First-principles data

At the DFT-r2SCAN level, ordered Mn-for-Al substitution (1 per 8 Al sites) in AlN [P63mc] (wurtzite, charge-neutral Al7MnN8 supercell, space group P3m1, uniaxial tension along [0001], other stress components relaxed) shows a distance between the Al-N neighbours that the load stretches most (at 0% tensile strain) of 1.901 Å, a distance between the Al-N neighbours that the load stretches most (at 1% tensile strain) of 1.909 Å, a distance between the Al-N neighbours that the load stretches most (at 2.5% tensile strain) of 1.924 Å, a distance between the Al-N neighbours that the load stretches most (at 5% tensile strain) of 1.955 Å, a distance between the Al-N neighbours that the load stretches most (at 7.5% tensile strain) of 1.994 Å and a distance between the Al-N neighbours that the load stretches most (at 10% tensile strain) of 2.042 Å.